According to PBEsol on HSE06 geometries, interstitial Si in 4H-SiC [P63mc] (4H polytype, charge +3, spin 1/2, about C3v symmetry, nucleus: C with 4 Si at 1.88 to 1.90 Å, 4.47 Å from the atom with the most spin) (remark: this charge is never the stable one) has a carbon-13 contact hyperfine coupling of 7.43 MHz, an anisotropic ¹³C HFC A_aniso (A∥ = A_iso + 2A_aniso) of 0.34 MHz and a Voronoi atomic spin population ρ of 0.002 electrons.